First-principles data

Te substituting for Se (next to 1 Hg and 3 Mg) in HgMgSe2 [P63mc] (1 in 16) was studied in r2SCAN, where its ΔE_sub equals 0.71 eV.
Within PBE+D3(BJ), a neutral Pb monovacancy (VPb) in MgPbI4 [P-3m1] (24-atom cell) (remark: doubtful) is found to have a total spin moment ms of the cell of 0.107 μB and a largest on-site spin moment of 0.008 μB.
A neutral Ni-on-Fe antisite (next to 4 Co, 4 Fe and 4 Ni) in Fe6Co3PdNi2 [Cmmm] (24-atom cell) was studied in PBEsol, where its mean outward NN displacement Δr around the defect equals -0.015 Å and its largest host-atom relaxation distance equals 0.028 Å.
Within LDA, the (001) surface plane of Sc2InN3 [Immm] (9.7 Å film) is found to have an ionisation energy of 3.80 eV.